Computed values

At the GGA-PBE level, Ge at the Si position in C11b niobium disilicide in I4/mmm, tetragonal (1 in 18) (remark: doubtful: it includes the strain energy of another functional's geometry) shows a substitution energy of 0.41 eV. At the rev-vdW-DF2 level, a sheet of In2SbCl in P-6m2 (1 layer) shows a conduction-band effective mass of 0.24 m_0. At the r²SCAN level, BiLi4Mg3 in Im-3m, cubic shows a volume of 20.3 Å³/atom. According to revPBE, the (010) surface plane of orthorhombic palladium monogermanide (3.6 Å film) has a N(E) within ~0.4 eV of EF of 0.558 states/eV per atom. At the GGA-PBEsol level, MgCN2 (magnesium cyanamide) in C2/m, monoclinic shows a static dielectric constant of 8.3. According to GGA-PBE, the (11-20) surface of layered LiCoO2 in R-3m (8.5 Å film) has an E_vac − EF of 4.41 eV. Experimentally, LiCoO2 (R-3m) has a work function of 4.36 eV (p-type). At the GGA-PBE level, the (110) surface plane of cubic zirconium nitride (16.3 Å film) shows an E_vac − EF of 2.82 eV. In experiments on ZrN (Fm-3m), the work function is 3.9 eV. At the GGA-PBE level, MoNbSi4 in Cmmm, orthorhombic shows a N(E) within ~0.2 eV of EF of 0.290 states/eV per atom. According to DFT-LDA, MnS4Zn3 in Pm-3m, cubic has a volume of 15.2 Å³/atom. At the r²SCAN level, the (001) surface of TiIrSi2 in P21/m (12.0 Å film) shows a calculated energy band gap of 0.00 eV. According to r2SCAN+D3(BJ), a nanosheet of HgPbSe2 in R3m, rhombohedral (1 layer) has an average distance from each atom to its closest neighbor of 2.703 Å, a vertical height h between the lowest and highest atoms of 5.159 Å and a lattice parameter a of 4.291 Å. At the GGA-PBEsol level, GaBP2 in P3m1 shows a calculated direct band gap of 0.998 eV. At the GGA-PBE level, 3C-silicon carbide in F-43m, cubic shows a calculated direct band gap of 4.537 eV. Experiment gives it a smallest direct gap of 6.0 eV (3C, 298 K). According to GGA-PBEsol, cubic germanium telluride in Fm-3m, cubic has a lattice parameter a of 5.892 Å, a volumetric mass density of 6.504 g/cm^3, an average distance from each atom to its closest neighbor of 2.946 Å and a minimum interatomic distance of 2.946 Å. Measurements on it find a = 6.012 Å (β, cubic) and a density of 6.16 g/cm³ (cubic, 298 K). At the GGA-PBEsol level, the (100) surface plane of TiW3 in C2/m, monoclinic (13.4 Å film) shows an E_vac − EF of 4.79 eV. According to GGA-PBE, the (001) surface of karrooite (MgTi2O5) in Cmcm (5.0 Å film) (remark: doubtful: it includes the strain energy of another functional's geometry) has a surface energy of 1.13 J m⁻². At the PBE+D3(BJ) level, As2Se3 (arsenic triselenide) in C2/m, monoclinic shows a conduction-band effective mass of 0.21 m_0. Experimentally, As2Se3 (phase not stated) has an electron mass of 0.36 m_e. At the GGA-PBE level, the (11-20) surface plane of Ca2NF (calcium nitride fluoride) in R-3m, rhombohedral (5.3 Å film) shows an average distance from each atom to its closest neighbor of 2.316 Å, a geometric slab thickness excluding atomic radii of 3.350 Å and a minimum interatomic distance of 2.241 Å. At the GGA-PBEsol level, GaAs (gallium arsenide) shows a lattice parameter a of 5.660 Å, a volumetric mass density of 5.298 g/cm^3, an average distance from each atom to its closest neighbor of 2.451 Å and an As–neighbour distance averaged over the 4 closest atoms of 2.451 Å. Measurements on GaAs (F-43m) find a = 5.65 Å (zincblende, 298 K) and a density of 5.3 g/cm³ (zincblende, 300 K). At the GGA-PBE level, the (001) surface plane of orthorhombic platinum silicide in Pnma, orthorhombic (9.0 Å film) shows an average distance from each atom to its closest neighbor of 2.422 Å, a geometric slab thickness excluding atomic radii of 8.046 Å and a minimum interatomic distance of 2.392 Å. According to PET-OMat-S (machine-learned potential), BiSb3Sn2Te8 in Pm, monoclinic (remark: doubtful: it includes the strain energy of another functional's geometry) has an E_form of -0.20 eV per atom. At the r²SCAN level, IrCoNiAl3 in P4mm (remark: doubtful: it includes the strain energy of another functional's geometry) shows an E_form of -0.78 eV per atom. According to DFT-LDA, a nanosheet of ordered Hf0.75Zr0.25S1.25Se0.75 in Pm, monoclinic (1 layer) (remark: doubtful: it includes the strain energy of another functional's geometry) has an E_form of -1.50 eV per atom. At the HSE06@PBE level, InS (indium monosulfide) in P63/mmc, hexagonal shows a calculated energy band gap of 1.53 eV. When InS (β, orthorhombic, Pnnm) is measured, the band gap is 2.07 eV (indirect).